Calculated properties

At the PBEsol, fully quasi-harmonic level, ZrOsSb (space group F-43m) shows a mean linear thermal expansion coefficient at 300 K (full QHA, PBEsol) of 7.8 ×10⁻⁶ K⁻¹.